[GGA-PBEsol] SrAl2S4 (I422): elastic constant C33 = 127.4 GPa, elastic constant C44 = 25.34 GPa, Poisson's ratio (Hill average) = 0.240, longitudinal speed of sound in a polycrystal = 5.109 km/s, transverse speed of sound in a polycrystal = 2.988 km/s, elastic Debye temperature = 348.3 K
[r²SCAN+rVV10] Ge2TiF8 (C2/m): lattice constant a = 9.154 Å, lattice constant b = 7.033 Å, density = 3.671 g/cm³, mean distance to the nearest neighbour = 1.864 Å, β of the conventional cell = 105.1 °
[QSGW] In2GaF5 (I4mm), uniaxial [110] strain of +2%: calculated smallest direct gap = 5.750 eV
[mTASK] ordered Ga0.75Al0.25P0.25Sb0.75 (Pmm2): hole mass (harmonic mean over directions) = 0.144 m_e